## Nb2PtRh5 (space group Fmm2), pair in the close arrangement
r2SCAN results
closest separation of the Pt atom pair: 2.760 Å

## Pd9PtAl4 (space group P1), pair in the close arrangement
r2SCAN results
closest separation of the Pt atom pair: 2.745 Å